| Formula | Symmetry | Method | Shear modulus [GPa] | Young's modulus [GPa] |
|---|---|---|---|---|
| TaNiB | Cmcm, #63 | r2SCAN+rVV10 | 168 | 421 |